Calculated properties

Task: estimate the ωB97M-V//r2SCAN+rVV10 result for dichlorodimethylsilane adsorbed on methyl-functionalized amorphous SiO$_2$ (model of SiOCH) with 2.8 Si-CH$_3$/nm² and 1.4 OH/nm² (1.45 nm² cell) (remark: not checked against measurements; one patch of a glass that a learned potential made; the slab may have a lower form).
Answer: energy of molecular adsorption, with negative values meaning bound -0.64 eV